Calculated properties

compound, space group, theory, DOS within ~0.4 eV of EF [states/eV per atom]
tetragonal ScPd5In2, "I4/mmm, No. 139", SCAN+rVV10, 0.308